First-principles data

We ran r²SCANh on Mg2CdSe3 (space group Cmc21) and found that its heat of formation is -1.28 eV atom⁻¹.
We ran DFT (r2SCAN) on hexagonal Au2ZnGa2 (space group P63/mmc) and found that its heat of formation is -0.19 eV atom⁻¹.
When Hf3Fe8Ga (space group P3m1) is calculated with DFT (r2SCAN), the heat of formation is -0.18 eV atom⁻¹.
We ran DFT (PBEsol) on hexagonal LaAuCd (space group P-62m) and found that its heat of formation is -0.66 eV atom⁻¹.
We ran r²SCAN+rVV10 on tetragonal AgCu2SbS4 (space group I-42m) and found that its heat of formation is -0.26 eV atom⁻¹.
When rhombohedral Sr2P2S6 (space group R-3) is calculated with r²SCAN+rVV10, the heat of formation is -1.24 eV atom⁻¹.
When hexagonal Ta4Ni3 (space group P6/mmm) is calculated with DFT (r2SCAN), the heat of formation is -0.21 eV atom⁻¹.
When orthorhombic strontium thioaluminate (space group Cccm) is calculated with r²SCAN+rVV10, the heat of formation is -1.70 eV atom⁻¹.
When orthorhombic Sc3RhZn2 (space group Cmmm) is calculated with DFT (r2SCAN), the heat of formation is -0.62 eV atom⁻¹.
We ran r²SCAN+rVV10 on orthorhombic La4CO3 (space group Cmmm) and found that its heat of formation is -2.45 eV atom⁻¹.
When tetragonal La6Fe9Al4As (space group I4/mcm) is calculated with DFT (r2SCAN), the heat of formation is -0.32 eV atom⁻¹.
We ran DFT (r2SCAN) on orthorhombic HfTi2C (space group Cmmm) and found that its heat of formation is -0.50 eV atom⁻¹.
When orthorhombic Pd3Cu13 (space group Amm2) is calculated with DFT (r2SCAN), the heat of formation is -0.06 eV atom⁻¹.
When TaBSe (space group R-3m) is calculated with r²SCAN+rVV10, the heat of formation is -0.88 eV atom⁻¹.
We ran r²SCAN+rVV10 on rhombohedral Sr3Bi2Te2S4 (space group R-3m) and found that its heat of formation is -1.50 eV atom⁻¹.
When rhombohedral ordered CdTe0.5Se0.5 (space group R3m) is calculated with DFT (r2SCAN), the heat of formation is -0.65 eV atom⁻¹.
When tetragonal bismuth cuprate (space group P4/ncc) is calculated with r²SCAN+rVV10, the heat of formation is -1.22 eV atom⁻¹.
We ran DFT (r2SCAN) on hexagonal YNi4B (space group P6/mmm) and found that its heat of formation is -0.46 eV atom⁻¹.
We ran DFT (PBEsol) on hexagonal Ho5NiPb3 (space group P63/mcm) and found that its heat of formation is -0.56 eV atom⁻¹.
When orthorhombic ScGeSi (space group Cmcm) is calculated with DFT (r2SCAN), the heat of formation is -0.55 eV atom⁻¹.
We ran DFT (r2SCAN) on monoclinic Cd4GeSe6 (space group Cc) and found that its heat of formation is -0.63 eV atom⁻¹.
When Sc3Ga4 (space group Immm) is calculated with r²SCAN+rVV10, the heat of formation is -0.65 eV atom⁻¹.
When monoclinic Sr2CoNiGe2N (space group Cm) is calculated with DFT (r2SCAN), the heat of formation is -0.54 eV atom⁻¹.
We ran hybrid DFT (HSE06) on monoclinic LiCa2Nb3O10 (space group P21/c) and found that its heat of formation is -2.89 eV atom⁻¹.